compound, case, theory, remark, result
"reaction of gaseous TiI4 with 4 SiH4(g) to give solid TiSi2, 2 SiI2(g) and 8 H2(g)", -, rev-vdW-DF2, "this method missed its lab check, putting depositions too far uphill", "ΔE_rxn (electronic) 2.23 eV; reaction free energy ΔG(T = 200 °C, pi = 1 bar for each gas) -0.85 eV; reaction free energy ΔG(T = 300 °C, pi = 1 bar for each gas) -1.43 eV; reaction free energy ΔG(T = 400 °C, pi = 1 bar for each gas) -2.02 eV"
InGaZnO4 in the amorphous phase, "O atom (bonded to 2 In and 1 Ga; 3.98 Å from the defect) at interstitial H (charge +1; as a hydroxyl; nearest metals Ga at 2.4 Å, Ga at 2.6 Å, In at 2.7 Å, In at 2.8 Å and In at 2.8 Å)", HSE06 on r²SCAN geometries, such values missed their lab check; a learned potential made the glass, ¹⁷O quadrupolar coupling constant C_Q 3.73 MHz
cleavage of the Ge–Si bond by HF in water for the Ge(OH)3-SiH3 cluster model of SiGe, "3 further explicit waters, etchant at 1 mol/L, an alternative to the lowest path found, associative path", ωB97M-V/SMD//B3LYP-D4, this method missed its lab check; ωB97M-V's barriers for Ge and SiGe are far above those from measured etch rates, "free energy of activation ΔG_act (25 °C, max. rise from reactants or any prior minimum) 172.4 kJ mol⁻¹"
bare Ru(0001) slab, "tetrakis(tert-butoxo)hafnium adsorbed on a full inhibitor layer of acetylacetone (enol) (bound by Hacac → C5H7O2* + ½ H2; 2.5 per nm²), 1.57 nm² cell", r²SCAN+rVV10, -, "d_min(H_molecule–O_inhibitor) 2.45 Å; Δz of the precursor's Hf from the undisturbed layer's top heavy atom, positive above it 0.8 Å; q_Bader of the adsorbed molecule 0.00 e"
amorphous SiO2 with 4.1 OH per nm², "reaction [C2H5O]* + MoO2Cl2 → Cl* + [C2H5O]MoO2Cl at a full inhibitor layer of ethanol (bound by EtOH + OH* → C2H5O* + H2O; 3.4 per nm²), less one molecule per cell,, 1.45 nm² cell, gas at 10 Pa", transition-state theory on optB88-vdW//r²SCAN+rVV10, not checked against measurements; one patch of a glass that a learned potential made; the slab has a lower form; with estimated vibrations, "log10 k_fwd (k_fwd in s⁻¹, adsorbed reactant) at 400 °C 3.8"
Ru substituting for Al at the coincidence interface of RuAl(110) with Si-terminated 3C-SiC(111), "one antisite atom per 1.64 nm², matched at 13:20 surface cells, rotated by 16.1°, SiC strained by 0.8% and -1.3%", DFT (PBEsol), "the same calculation in r2SCAN missed its lab check; an idealized interface, with no sites tried inside the SiC", negative of the Rice–Wang embrittling potency for an antisite atom on the RuAl fracture surface 0.75 eV
atomic Rh adsorbed on Rh(111) precovered with 7.9 O per nm², 1.01 nm² cell, RPBE//rev-vdW-DF2, "the same calculation in rev-vdW-DF2 missed its lab check on clean surfaces; the layer rearranges into a higher form than its reference, and a lower one may exist; the search may have missed a lower arrangement of the layer", formation energy referenced to solid Rh 1.53 eV; weakening of adsorption relative to the clean surface (positive if weaker) 0.16 eV
phosphosilicate glass (PSG) with P:Si = 1:8 (Si32P4O74 model), "one triplet O2 molecule, at one cell's bottleneck, in a ring of 9 Si, 1 P and 10 O atoms, centred 1.44 Å from the nearest atom of the undisturbed glass, closest contact O to O 2.55 Å", r²SCAN+rVV10, the glass is a bond-switching model; the search can miss sites where the gas takes an electron or reacts, "hop length 3.5 Å; maximum host-atom displacement between the endpoints of the migration step 0.7 Å; barrier height of that single hop above the higher of its two minima, at coarser numerical settings 0.19 eV; single-hop migration barrier from the deeper site (coarser settings) 0.23 eV"